crystal & space group & method & result \\
\hline
MnHf$_{3}$N$_{4}$ & I4/mmm & r²SCAN & Drude plasma energy ħΩ_p 4.81 eV; rms band velocity at the Fermi level 6.99 ×10⁵ m/s; resistivity–mean free path product (ρλ) 15.8 ×10⁻¹⁶ Ω m²; min. plasma freq. 4.45 eV; plasma frequency along the direction where it is highest 4.98 eV; electrical resistivity times electron mean free path (ρ·λ) for transport along the best axis 15.3 ×10⁻¹⁶ Ω m² \\
AgCuPtF$_{6}$ & P4$_{2}$nm & r²SCAN & hole eff. mass (ab plane) 7.7 m₀; hole eff. mass (c direction) 37 m₀ \\
Li3Sc2AlS6 & C2/m & r²SCAN shifted to the HSE06 gap & direct absorption edge (α = 1 μm⁻¹) 3.38 eV; calculated E$_{onset}$ − E$_{g}$ 0.74 eV; direct absorption edge (α = 10 μm⁻¹) 3.56 eV; absorption coefficient at 589 nm from direct transitions 0.00 per μm; photovoltaic efficiency limit of a 0.5 μm film from direct optical transitions 1.5 % \\
Fe$_{2}$NiPt$_{4}$Cu & P4mm & r²SCAN & elastic stiffness C11 372 GPa; elastic stiffness C12 113 GPa; elastic stiffness C13 182 GPa; elastic stiffness C33 285 GPa; elastic stiffness C44 105 GPa; elastic stiffness C66 57.4 GPa \\